Calculated properties

Task: estimate the PET-OMat-S (machine-learned potential) result for hexagonal CuCo5 (#189).
Answer: Hill shear modulus 82.64 GPa, Young's modulus (Voigt–Reuss–Hill average) 214.7 GPa, elastic modulus C11 298.0 GPa, elastic modulus C12 138.4 GPa, elastic modulus C13 96.45 GPa and elastic modulus C33 341.5 GPa

Task: estimate the r²SCAN result for tetragonal InGaB2N4 (#121).
Answer: electron effective mass m* 0.28 m_0

Task: estimate the optB88-vdW result for hexagonal SrCuAg (#187).
Answer: min. optical phonon freq. at Γ (imag. as negative) 93.10 cm⁻¹

Task: estimate the SevenNet-l3i5 (machine-learned potential) result for rhombohedral CdZnAlIn3O8 (#160) (remark: doubtful: the cell is unstable against strain in DFT).
Answer: elastic modulus C11 190.6 GPa, elastic modulus C12 151.3 GPa, elastic modulus C13 102.4 GPa, elastic modulus C33 185.8 GPa and elastic modulus C44 2.77 GPa